When Bi2 Ca1 Mg2 (P-3m1) (+3% uniaxial deformation along [0001], cell otherwise fixed) is calculated with GGA-PBEsol, the electron effective mass is 0.04 electron masses.

We ran r²SCAN on Be2 C1 (Fm-3m) (-2.25% uniaxial strain parallel to [111]) and found that its electron effective mass is 0.29 electron masses.

When Ge1 S1 Se1 Sn1 (Pm) ((001)-plane biaxial strain: +1.5%) is calculated with LDA (remark: doubtful: the k-points may have missed a band edge, or a crossing of bands), the electron effective mass is 0.33 electron masses.

We ran GGA-PBE on Cl5 Cs2 I1 Sn1 (I4mm) ((100)-plane biaxial strain: +3%) and found that its electron effective mass is 0.61 electron masses.

When Cd1 S4 Zn3 (P3m1) (under +4.5% shear between [0001] and [11-20]) is calculated with revPBE+D3(BJ), the electron effective mass is 0.17 electron masses.

We ran GGA-PBEsol on Ge2 N8 Si3 Sn1 (Pm) (at 10 GPa) and found that its electron effective mass is 0.41 electron masses.

We ran vdW-DF-cx on Pb2SbNbO6 (Pmm2) and found that its electron effective mass is 0.47 electron masses.

We ran r²SCAN+D3(BJ) on GeF4 (I4/mmm) (at 2 GPa) and found that its electron effective mass is 0.64 electron masses.

When HgZnS2 (P63mc) (+1.5% uniaxial strain along [1-100]) is calculated with GGA-PBE, the electron effective mass is 0.06 electron masses.

When Ba7CaHf8O24 (Pm-3m) is calculated with GGA-PBEsol, the electron effective mass is 0.47 electron masses.

We ran GFN1-xTB (tight binding) on Ge1 N4 Si2 (Pm) and found that its electron effective mass is 0.88 electron masses.

When Hf2 N4 Sn1 (Imma) is calculated with LDA, the electron effective mass is 0.30 electron masses.